Calculations on MgAuCaSi2 [No. 119] with r²SCAN yield a density of states within about 0.2 eV of the Fermi level of 0.197 states/eV per atom.
With r²SCAN+D3(BJ), we obtain for BiSc2LiO6 [No. 146] a mean electronic relative permittivity of 4.538, a long-wavelength refractive index (mean over directions) of 2.130 and a birefringence (extraordinary less ordinary index) of -0.069.
With OFR2, we obtain for PdSrSi3 [No. 107] a density of states within about 0.2 eV of the Fermi level of 0.330 states/eV per atom.
Calculations on TlGaOs [No. 107] with r²SCAN (remark: doubtful) yield a lattice constant c of 9.828 Å and a mean distance from the Tl site to its 10 nearest neighbours of 3.038 Å.